With r2SCAN, we obtain for Ga4AuY5 [No. 123] a plasma energy of 3.26 eV, a root-mean-square Fermi velocity of 4.68 ×10⁵ m/s, a figure of merit ρ0λ of 24.2 ×10⁻¹⁶ Ω m², a smallest intraband plasma frequency of 2.15 eV, a ħω_p (max) of 3.69 eV and a product of resistivity and electron mean free path along the most favourable axis of 18.8 ×10⁻¹⁶ Ω m².
Calculations on YCoPdGe2 [I-4m2] with r2SCAN yield a plasma energy of 3.53 eV, a root-mean-square Fermi velocity of 4.72 ×10⁵ m/s, a figure of merit ρ0λ of 19.4 ×10⁻¹⁶ Ω m², a smallest intraband plasma frequency of 2.87 eV, a ħω_p (max) of 4.58 eV and a product of resistivity and electron mean free path along the most favourable axis of 12.3 ×10⁻¹⁶ Ω m².
With r2SCAN, we obtain for CuNi3Ba2Si2 [No. 156] a plasma energy of 4.83 eV, a root-mean-square Fermi velocity of 5.45 ×10⁵ m/s, a figure of merit ρ0λ of 12.9 ×10⁻¹⁶ Ω m², a smallest intraband plasma frequency of 1.29 eV, a ħω_p (max) of 5.84 eV and a product of resistivity and electron mean free path along the most favourable axis of 8.96 ×10⁻¹⁶ Ω m².
Calculations on GaPdMg4 [No. 97] with r2SCAN yield a plasma energy of 5.70 eV, a root-mean-square Fermi velocity of 8.74 ×10⁵ m/s, a figure of merit ρ0λ of 14.0 ×10⁻¹⁶ Ω m², a smallest intraband plasma frequency of 5.44 eV, a ħω_p (max) of 5.83 eV and a product of resistivity and electron mean free path along the most favourable axis of 13.7 ×10⁻¹⁶ Ω m².
Calculations on CrMoW6 [No. 123] with r2SCAN yield a plasma energy of 5.92 eV, a root-mean-square Fermi velocity of 6.52 ×10⁵ m/s, a figure of merit ρ0λ of 9.77 ×10⁻¹⁶ Ω m², a smallest intraband plasma frequency of 5.90 eV, a ħω_p (max) of 5.95 eV and a product of resistivity and electron mean free path along the most favourable axis of 9.52 ×10⁻¹⁶ Ω m².
With r2SCAN, we obtain for MgAu10 [C2/m] a plasma energy of 6.98 eV, a root-mean-square Fermi velocity of 11.4 ×10⁵ m/s, a figure of merit ρ0λ of 12.0 ×10⁻¹⁶ Ω m², a smallest intraband plasma frequency of 6.80 eV, a ħω_p (max) of 7.11 eV and a product of resistivity and electron mean free path along the most favourable axis of 11.6 ×10⁻¹⁶ Ω m².
With r2SCAN, we obtain for PdCuZn2 [P4/mmm] a plasma energy of 8.00 eV, a root-mean-square Fermi velocity of 9.85 ×10⁵ m/s, a figure of merit ρ0λ of 7.85 ×10⁻¹⁶ Ω m², a smallest intraband plasma frequency of 7.77 eV, a ħω_p (max) of 8.44 eV and a product of resistivity and electron mean free path along the most favourable axis of 7.84 ×10⁻¹⁶ Ω m².
With r2SCAN, we obtain for ZnPt5Sc4 [No. 123] a plasma energy of 5.99 eV, a root-mean-square Fermi velocity of 7.00 ×10⁵ m/s, a figure of merit ρ0λ of 10.0 ×10⁻¹⁶ Ω m², a smallest intraband plasma frequency of 5.02 eV, a ħω_p (max) of 6.42 eV and a product of resistivity and electron mean free path along the most favourable axis of 9.20 ×10⁻¹⁶ Ω m².
Calculations on ordered BaPt2Sb1.5As0.5 [No. 115] with r2SCAN yield a plasma energy of 4.01 eV, a root-mean-square Fermi velocity of 5.20 ×10⁵ m/s, a figure of merit ρ0λ of 18.6 ×10⁻¹⁶ Ω m², a smallest intraband plasma frequency of 2.06 eV, a ħω_p (max) of 4.69 eV and a product of resistivity and electron mean free path along the most favourable axis of 13.5 ×10⁻¹⁶ Ω m².
With r2SCAN, we obtain for AgPtMg2 [No. 123] a plasma energy of 7.33 eV, a root-mean-square Fermi velocity of 9.78 ×10⁵ m/s, a figure of merit ρ0λ of 9.71 ×10⁻¹⁶ Ω m², a smallest intraband plasma frequency of 7.02 eV, a ħω_p (max) of 7.92 eV and a product of resistivity and electron mean free path along the most favourable axis of 9.71 ×10⁻¹⁶ Ω m².
Calculations on Co2CaSi [No. 166] with r2SCAN yield a plasma energy of 4.29 eV, a root-mean-square Fermi velocity of 6.33 ×10⁵ m/s, a figure of merit ρ0λ of 20.4 ×10⁻¹⁶ Ω m², a smallest intraband plasma frequency of 0.65 eV, a ħω_p (max) of 5.23 eV and a product of resistivity and electron mean free path along the most favourable axis of 14.0 ×10⁻¹⁶ Ω m².
Calculations on Pt3Rh3Ni2 [No. 47] with r2SCAN yield a plasma energy of 6.09 eV, a root-mean-square Fermi velocity of 4.36 ×10⁵ m/s, a figure of merit ρ0λ of 6.49 ×10⁻¹⁶ Ω m², a smallest intraband plasma frequency of 6.02 eV, a ħω_p (max) of 6.22 eV and a product of resistivity and electron mean free path along the most favourable axis of 6.17 ×10⁻¹⁶ Ω m².